We ran r²SCAN+U on tungsten(IV) oxydichloride (WOCl<sub>2</sub>) (P4<sub>2</sub>/mcm) and found that its transport spin polarization for the optimal current direction is 0.0 %, its max. AM spin splitting is 0.00 eV, its mean altermagnetic band splitting is 0.000 eV and its energy of the lowest non-altermagnetic order relative to the lowest altermagnetic order is 0.0 meV per magnetic atom.

When cesium trichlorocobaltate(II) (CsCoCl<sub>3</sub>) (P6<sub>3</sub>/mmc) is calculated with DFT (r2SCAN), the transport spin polarization for the optimal current direction is 0.0 %, the max. AM spin splitting is 0.00 eV and the mean altermagnetic band splitting is 0.000 eV.

When KCrO2 (I-42d) is calculated with DFT (r2SCAN), the transport spin polarization for the optimal current direction is 0.0 %, the max. AM spin splitting is 0.00 eV, the mean altermagnetic band splitting is 0.000 eV and the energy of the lowest non-altermagnetic order relative to the lowest altermagnetic order is -359.2 meV per magnetic atom.

We ran DFT (r2SCAN) on double perovskite La2NiRuO6 and found that its transport spin polarization for the optimal current direction is 0.0 %, its max. AM spin splitting is 0.00 eV, its mean altermagnetic band splitting is 0.000 eV and its energy of the lowest non-altermagnetic order relative to the lowest altermagnetic order is -7.8 meV per magnetic atom.